First-principles data

We ran GGA-PBEsol on BaVCoP2 (I-4m2) and found that its ΔH_f is -0.9 eV atom⁻¹.
When Co2NiPt2 (R3m) is calculated with DFT-LDA (remark: doubtful: it includes the strain energy of another functional's geometry), the ΔH_f is 0.2 eV atom⁻¹.
When spinel MgNi2O4 is calculated with DFT-LDA (remark: doubtful: it includes the strain energy of another functional's geometry), the ΔH_f is -1.6 eV atom⁻¹.
We ran rVV10 on C6H8Al2O4 (P-1) and found that its ΔH_f is -0.8 eV atom⁻¹.
When SrCa2Te3 (P-3m1) is calculated with GGA-PBEsol, the ΔH_f is -1.7 eV atom⁻¹.
We ran WC on RbKSc2As2O (I4mm) (remark: doubtful: it includes the strain energy of another functional's geometry) and found that its ΔH_f is -1.5 eV atom⁻¹.
When TaSn4S6Se4 (P3m1) is calculated with r2SCAN+D3(BJ), the ΔH_f is -0.6 eV atom⁻¹.
When BaPtHgGa2 (I-4m2) is calculated with PET-OMat-S (machine-learned potential), the ΔH_f is -0.5 eV atom⁻¹.
We ran GGA-PBEsol on PdTe (P63mc) and found that its ΔH_f is -0.1 eV atom⁻¹. As measured, PdTe (P63/mmc) has a formation enthalpy of -39 kJ/mol (298 K).
We ran PET-MAD-S 1.6 (machine-learned potential) on Ba3SiF2 (Immm) and found that its ΔH_f is -2.1 eV atom⁻¹.
We ran N12 on Sr4ZnSi3 (Pmm2) and found that its ΔH_f is -0.3 eV atom⁻¹.
We ran RPA@r2SCAN on PoSbBr (P3m1) and found that its ΔH_f is -0.4 eV atom⁻¹.
When ReSSe (Cm) is calculated with optB88-vdW (remark: doubtful: it includes the strain energy of another functional's geometry), the ΔH_f is -0.4 eV atom⁻¹.
When Co2AgPd (P21/m) is calculated with GGA-PBEsol, the ΔH_f is 0.2 eV atom⁻¹.
We ran rev-vdW-DF2 on MgSnO3 (P4mm) and found that its ΔH_f is -1.9 eV atom⁻¹.
When WNbO4 (I41md) is calculated with GGA-PBEsol, the ΔH_f is -2.3 eV atom⁻¹.